[harmonic transition-state theory on RPBE//rev-vdW-DF2] reaction Ru(C2H5)Cp(CO)2* → Ru(CH3CH)Cp(CO)2* + H* on Ru(0001) precovered with 10.1 O per nm², in-plane cell area 1.59 nm² (remark: the barrier may be too high, as the path starts above the reactants' lowest state; may be too fast, as any rise to the separated fragments isn't counted): log10 of the reactive uptake coefficient at 300 °C, excluding site blocking by the layer = -33.8
[harmonic transition-state theory on r2SCAN+rVV10//rev-vdW-DF2] *HCOOH → *HCOO + *H on Rh(111) predosed with carbon to 4.0 atoms nm⁻², in-plane cell area 1.01 nm² (remark: the same calculation in rev-vdW-DF2 missed its lab check on clean surfaces' barriers; any barrier to entering the layer is left out; the slab's lower magnetic state isn't used): log10 of the reactive uptake coefficient at 300 °C, excluding site blocking by the layer = -0.3
[harmonic transition-state theory on rev-vdW-DF2] *MoOCl4 → *MoCl4 + *O on Mo(110) predosed with boron to 23.2 atoms nm⁻², in-plane cell area 1.12 nm² (remark: this method missed its lab check on clean surfaces' barriers; an earlier saddle may be higher; may be too fast, as any rise to the separated fragments isn't counted): log₁₀ of the surface reaction probability per collision from the gas phase at 300 °C = 0.0
[harmonic transition-state theory on optB88-vdW//rev-vdW-DF2] O loss from CO2* to give CO* and O* on the Si-terminated (112) facet of tetragonal-phase MoSi2 already covered by 12.1 O adatoms per nm², in-plane cell area 1.24 nm² (remark: the same calculation in rev-vdW-DF2 missed its lab check on clean surfaces' barriers; the layer has a lower arrangement that the search missed; the barrier may be too high, as the path starts above the reactants' lowest state; the surface itself rearranges; the layer rearranges into a higher form than its reference, and a lower one may exist; may include a further rebuilding of the surface): log10 of the reactive uptake coefficient at 300 °C, excluding site blocking by the layer = -5.8
[harmonic transition-state theory on optB88-vdW//rev-vdW-DF2] the reaction Ir(EtCp)(cod)* → Ir(cyclo[C(CHCH3)CHCHCHCH])(cod)* + H* on Ir(111) precovered with 7.4 O per nm², 1.61 nm² cell, cod: 1,5-cyclooctadiene (remark: the same calculation in rev-vdW-DF2 missed its lab check on clean surfaces' barriers; may be too fast, as any rise to the separated fragments isn't counted): log10 of the reactive uptake coefficient at 300 °C, excluding site blocking by the layer = -1.6